compound; system; functional; remark; net unpaired spin inside the atomic Voronoi polyhedron [electrons]
silicon; divacancy (V2) (Va_{Si}–Va_{Si}), charge -1, spin 1/2, about Cs symmetry, nucleus: Si with 4 Si at 2.36 to 2.40 Å, 4.32 Å from the atom with the most spin, mean of 2 alike; DD-PBE0 on HSE06 geometries; "the ground state is unsure; may not be the lowest state of this charge; may be spin-contaminated; not the lowest state that a search found"; 0.042